Computed values

beta-Nb2C, Cr at infinite dilution
functional: DFT-PBEsol
enthalpy of solution of Cr substituting for Nb: 0.95 eV
solution energy of Cr on the Nb site at saturation: 0.95 eV
volume change per Cr atom substituting for Nb: -5.9 Å3